Computed values

Compound	Symmetry	System	Method	Density of states within about 0.4 eV of the Fermi energy [states/eV per atom]
rocksalt InP	Fm-3m	substitutional Pt impurity at the In site, sublattice concentration 1/16	r2SCAN+rVV10	0.402
CaRh2Si2	I4/mmm	substitutional Al impurity at the Si site, sublattice concentration 1/10	optB86b-vdW	0.358